Calculated properties

cubic InI (Fm-3m)
functional: PET-OMAD-S (machine-learned potential)
ΔE (vs. Cmcm phase): 41.60 meV/atom

rhombohedral Hg2AsCl (R3m)
functional: PBE
DOS near E_F (about ±0.2 eV): 0.165 states/eV per atom
Fermi velocity averaged over the Fermi surface: 2.951 10⁵ m/s

HfGeTi2O8 (P2), -1.2% biaxial strain in the (001) plane
functional: r²SCAN
length of lattice vector a: 5.304 angstrom
b-axis length: 5.310 angstrom
unit cell dimension c: 5.647 angstrom
density: 5.611 g cm⁻³
average nearest-neighbor distance ⟨d_NN⟩: 1.905 angstrom
shortest center-to-vertex distance in the Ge coordination polyhedron: 1.885 angstrom

Nd3Mn20Ge6 (Fm-3m)
functional: PBE
E_f: 0.16 eV per atom

trigonal AlNiAg2 (P3m1), at 2.5 GPa
functional: LAK
remark: doubtful
Fermi velocity averaged over the Fermi surface: 5.817 10⁵ m/s

orthorhombic ordered In0.5Al0.5P0.5As0.5 (Pmn21)
functional: PBE
remark: without LO-TO splitting
highest Γ-point phonon frequency: 394 1/cm

tetragonal Al2InSb3 (I-4m2)
functional: PET-OMAD-S (machine-learned potential)
C44: 31.92 GPa
ν (Hill average): 0.274
empirically estimated Vickers hardness: 3.774 GPa
longitudinal wave velocity of the polycrystalline aggregate: 4.090 km/s
polycrystalline transverse sound velocity: 2.283 km/s
Debye temperature (elastic): 241.3 K

cubic perovskite MgAgF3
functional: PET-MAD-S 1.6 (machine-learned potential)
longitudinal wave velocity of the polycrystalline aggregate: 5.295 km/s
polycrystalline transverse sound velocity: 2.873 km/s
Debye temperature (elastic): 417.9 K